Calculated properties

Co (space group P63/mmc), cleavage through a sheet of interstitial O in the (0001) plane, 4.78 O per nm² or 1 per 4 primitive cells of the plane, neutral cell, cut between atomic planes 1.98 Å apart, with O in the crystal before cleaving / PBEsol / net Bader charge of oxygen: -1.10 e / nearest O–Co separation: 1.875 Å / O magnetic moment: 0.12 Bohr magnetons / dilation normal to the plane of the sheet: 0.24 Å
α-cristobalite SiO2(101) with 4.9 single silanols per nm², O atom (in C10H10O3Sc; bonded to C and O; accepting an H bond from O; one of 2 alike) of the adsorbed product of the step O-Sc(C5H5)2* + O3 → O-Sc(C5H5)(C5H5O3)* (earlier: ScCp3 binds at O-H and loses Cp as CpH), coverage 0.61 per nm² / r2SCAN on r2SCAN+rVV10 geometries (remark: the product may have lower forms; less sure, as electrons probably drifted into a level that the hole pulls down) / atoms-in-molecules (AIM) charge on O with the core vacancy present and its charge counted: -0.33 e / screening electrons gained by the adsorbate with the core hole (Bader count, which overstates charge transfer): 0.11
cubic Y2O3 (space group #206), (V_O–Al_Y) defect complex, q = 0, 6-fold coordinated Y site, host Y–O bond lengths 2.25–2.33 Å / r2SCAN / Bader charge on a single O atom at 3.4 Å from the defect centre: -1.48 e / Bader charge on a single O atom at 3.5 Å from the defect centre: -1.48 e / Bader charge on a single Y atom at 3.6 Å from the defect centre: 2.20 e / Bader charge on a single O atom at 3.6 Å from the defect centre: -1.48 e / Bader charge on a single Y atom at 3.7 Å from the defect centre: 2.21 e / Bader charge on a single Y atom at 3.8 Å from the defect centre: 2.20 e
monoclinic HfO2 (space group #14), (Ta_Hf–Sn_Hf) defect complex, charge +1, atom: O with 1 Sn at 2.07 Å, 1 Ta at 2.07 Å and 1 Hf at 2.10 Å, 2.1 Å from the defect / r2SCAN / ground-state Bader charge of O: -1.26 e / defect-induced change in the Bader charge on oxygen: 0.03 e
rutile GeO2, (As_Ge–Al_Ge) defect complex, charge state 0 / r2SCAN / average net Bader charge of 2 oxygen atoms at a distance of 1.2 Å from the defect centre: -1.31 e / mean Bader charge on the 2 O atoms in the lower-valued of 2 groups at 2.4 Å from the defect centre: -1.36 e / mean Bader charge on the 2 O atoms in the higher-valued of 2 groups at 2.4 Å from the defect centre: -1.25 e / mean Bader charge on the 2 O atoms in the lower-valued of 2 groups at 3.1 Å from the defect centre: -1.39 e / mean Bader charge on the 2 O atoms in the higher-valued of 2 groups at 3.1 Å from the defect centre: -1.23 e / average net Bader charge of 2 oxygen atoms at a distance of 3.6 Å from the defect centre: -1.29 e
A-La2O3, (Ge_La–F_O) defect complex, q = 0, 4-fold coordinated O site, host O–La bond lengths 2.37–2.45 Å / r2SCAN / average net Bader charge of 2 oxygen atoms at a distance of 3.9 Å from the defect centre: -1.37 e / net Bader charge of one oxygen atom located 4.0 Å from the center of the defect, for the lower-valued of 2 kinds of site there: -1.44 e / net Bader charge of one oxygen atom located 4.0 Å from the center of the defect, for the higher-valued of 2 kinds of site there: -1.37 e / average net Bader charge of 2 lanthanum atoms at a distance of 4.2 Å from the defect centre: 2.09 e / Bader charge on a single La atom at 5.3 Å from the defect centre: 2.09 e / Bader charge on a single La atom at 5.4 Å from the defect centre: 2.09 e
β-Ga2O3 (space group #12), (O_i–Ti_Ga) defect complex, charge -1, on the Ga site with 6 O at 1.94 to 2.07 Å, atom: O with 1 Ti at 1.91 Å, 2 Ga at 1.93 Å and 4 O at 2.22 to 2.48 Å, part of the defect / r2SCAN / ground-state Bader charge of O: -1.19 e
Ta(110) (clean surface), O atom (bonded to H and C, and to Ta of the surface) of intact adsorbed acetylacetone (enol), at a coverage of 0.81/nm² / r2SCAN on r2SCAN+rVV10 geometries / ground-state Bader charge of O: -1.21 e / atoms-in-molecules (AIM) charge on O with the core vacancy present and its charge counted: -0.80 e / screening electrons gained by the adsorbate with the core hole (Bader count, which overstates charge transfer): 0.62
ZrHfO4 (space group #7), (W_Hf–Al_Hf) defect complex, polar orthorhombic, layer-by-layer Hf/Zr ordering on (001), defect charge +1 / r2SCAN / average net Bader charge of 2 oxygen atoms at a distance of 2.9 Å from the defect centre: -1.25 e / Bader charge on a single O atom at 3.2 Å from the defect centre: -1.41 e / Bader charge on a single O atom at 3.3 Å from the defect centre: -1.28 e / Bader charge on a single O atom at 3.5 Å from the defect centre: -1.30 e / Bader charge on a single O atom at 3.6 Å from the defect centre: -1.15 e / average net Bader charge of 2 oxygen atoms at a distance of 3.7 Å from the defect centre: -1.36 e
hydroxylated monoclinic ZrO2(-111), with 4.5 bridging OH per nm², surface O atom (bonded to H and Zr, and to Hf of the adsorbate; 0.5 Å above the adsorbate-free surface's top heavy atom) beside intact adsorbed HfF4, coverage 0.75 per nm² / r2SCAN on r2SCAN+rVV10 geometries (remark: a bond of the surface opens) / ground-state Bader charge of O: -1.32 e / atoms-in-molecules (AIM) charge on O with the core vacancy present and its charge counted: -0.80 e
hydroxylated wurtzite ZnO(0001) (5.6 bridging OH/nm²), surface O atom (bonded to Mo of the adsorbate; 0.6 Å above the adsorbate-free surface's top heavy atom) beside intact adsorbed MoF6, at a coverage of 0.92/nm² / r2SCAN on r2SCAN+rVV10 geometries (remark: the slab has an unscreened polarization field; partly dissociated, with a bond stretched by over 18%; a bond of the surface opens) / ground-state Bader charge of O: -0.86 e
rhombohedral perovskite AlLaO3, (V_La–N_O) defect complex, charge state +2 / r2SCAN / Bader charge on a single O atom at 4.1 Å from the defect centre: -1.56 e / Bader charge on a single O atom at 4.2 Å from the defect centre: -1.58 e / Bader charge on a single O atom at 4.3 Å from the defect centre: -1.55 e / Bader charge on a single O atom at 4.5 Å from the defect centre: -1.57 e
hydroxylated α-Al2O3(0001), with 15.3 bridging OH per nm², surface O atom (bonded to H and 2 Al, and to Ti of the adsorbate; donating 2 H bonds to O; 0.2 Å above the adsorbate-free surface's top heavy atom) beside intact adsorbed Ti(OMe)4, coverage 0.73 per nm² / r2SCAN on r2SCAN+rVV10 geometries / ground-state Bader charge of O: -1.48 e / atoms-in-molecules (AIM) charge on O with the core vacancy present and its charge counted: -0.93 e
rutile TiO2 (space group #136), Ni_Ti defect, charge state 0 / r2SCAN (remark: metastable, as the same atoms form a lower defect; the ground state's spin is unsure) / average net Bader charge of 6 oxygen atoms at a distance of 1.9 Å from the defect centre: -1.04 e / average net Bader charge of 2 titanium atoms at a distance of 2.9 Å from the defect centre: 2.35 e / average net Bader charge of 3 titanium atoms at a distance of 3.5 Å from the defect centre: 2.34 e / average net Bader charge of 4 oxygen atoms at a distance of 3.5 Å from the defect centre: -1.17 e / average net Bader charge of 2 oxygen atoms at a distance of 5.4 Å from the defect centre: -1.18 e
HfSiO4 (space group #141), (H_i–Si_Hf) defect complex, charge state +1 / r2SCAN / Bader charge on a single O atom at 2.4 Å from the defect centre: -1.58 e / Bader charge on a single O atom at 2.6 Å from the defect centre: -1.47 e / Bader charge on a single O atom at 2.9 Å from the defect centre: -1.59 e / Bader charge on a single Si atom at 2.9 Å from the defect centre: 3.19 e / average net Bader charge of 2 silicon atoms at a distance of 3.3 Å from the defect centre: 3.19 e / Bader charge on a single Hf atom at 3.3 Å from the defect centre: 2.73 e
Mo(110) (clean surface), O atom (bonded to C, and to 3 Mo of the surface) of intact adsorbed 2,2,6,6-tetramethyl-3,5-heptanedione (enol), at a coverage of 0.65/nm² / r2SCAN on r2SCAN+rVV10 geometries / ground-state Bader charge of O: -1.17 e / atoms-in-molecules (AIM) charge on O with the core vacancy present and its charge counted: -0.77 e / screening electrons gained by the adsorbate with the core hole (Bader count, which overstates charge transfer): 0.68
OH-terminated amorphous InGaZnO4 (6.9 OH nm⁻²), surface O atom (bonded to 2 Ga, and to Ta of the adsorbate; 1.5 Å below the adsorbate-free surface's top heavy atom) beside the adsorbed product of the step O-Ta(NtBu)(NEt2)2* + H2O → O-Ta(NtBu)(NEt2)(OH)* + HNEt2 (earlier: Ta(NtBu)(NEt2)3 binds at O-H and loses NEt2 as HNEt2), at a coverage of 0.86/nm² / r2SCAN on r2SCAN+rVV10 geometries (remark: one small patch, and a learned potential made the glass; the surface is metastable, as it has a lower form; the product may have lower forms) / ground-state Bader charge of O: -1.30 e / atoms-in-molecules (AIM) charge on O with the core vacancy present and its charge counted: -0.79 e
MgO (space group #225), (H_i–Na_Mg) defect complex, charge state 0 / r2SCAN / Bader charge on a single O atom at 2.9 Å from the defect centre: -1.65 e / Bader charge on a single O atom at 3.0 Å from the defect centre: -1.67 e / average net Bader charge of 3 magnesium atoms at a distance of 3.6 Å from the defect centre: 1.67 e / Bader charge on a single Mg atom at 4.9 Å from the defect centre: 1.67 e
Al(111) (clean surface), O atom (in CO; bonded to C; one of 2 alike) of the adsorbed product of the step W(CO)5* → W(CO)4* + CO* (earlier: W(CO)6 dissociates at its bond to CO), at a coverage of 0.91/nm² / r2SCAN on r2SCAN+rVV10 geometries (remark: the product may have lower forms) / ground-state Bader charge of O: -1.11 e / atoms-in-molecules (AIM) charge on O with the core vacancy present and its charge counted: -0.73 e / screening electrons gained by the adsorbate with the core hole (Bader count, which overstates charge transfer): 1.14 / initial-state ΔBE(O 1s) range across like atoms (max − min): 0.13 eV
2×1-reconstructed Ge(100) slab with both atoms of every dimer singly H-terminated, O atom (in HO3Ru; bonded to Ru) of reacted RuO4 (split into GeHO3Ru (with GeH from the slab, on Ge) and O (on Ge)), at a coverage of 0.78/nm² / r2SCAN on r2SCAN+rVV10 geometries (remark: other products may be lower) / ground-state Bader charge of O: -0.64 e